Calculated properties

| crystal | system | method | remark | stable charge with the Fermi level at the VBM of Si0.75Ge0.25 [e] | stable charge with the Fermi level at the CBM of Si0.75Ge0.25 [e] |
|---|---|---|---|---|---|
| interstitial H near the interface of SiO2 on Si0.75Ge0.25(001) strained to Si | 0.4 Å into the amorphous SiO2 from interface 1, bonded to 1 Si at charge +1, bonded to 1 Si at charge -1 | r2SCAN meta-GGA | one site in one model; shallow levels aren't counted; includes a wider rearrangement of the stack | 1 | -1 |